Calculated properties

Compound	Space group	Case	Method	Remark	Result
baddeleyite-type hafnium dioxide	-	H-Mg pair (H_i–Mg_Hf), net spin 1 μB at charge -2 and 0 μB at charge -3, in a metastable form at charge -2	r2SCAN meta-GGA	one charge is never the lowest (negative U); the pair isn't bound at some charges; the host also self-traps holes; such energies were too low in their lab check	vertical luminescence energy for valence-band hole capture, initial defect charge -3 0.88 eV
alpha-quartz SiO2	P3221	C on O's site next to interstitial Li, net spin 2 μB at charge +1 and 1 μB at charge 0, in a metastable form at charge 0	HSE06 hybrid DFT	the pair isn't bound at some charges; such energies were too low in their lab check	vertical transition energy for radiative electron capture, initial charge state +1 3.02 eV; vertical defect-to-conduction-band transition energy, initial charge 0 5.71 eV; vertical luminescence energy for valence-band hole capture, initial defect charge 0 2.12 eV; vertical absorption energy for exciting a valence band electron to the defect at charge +1 4.80 eV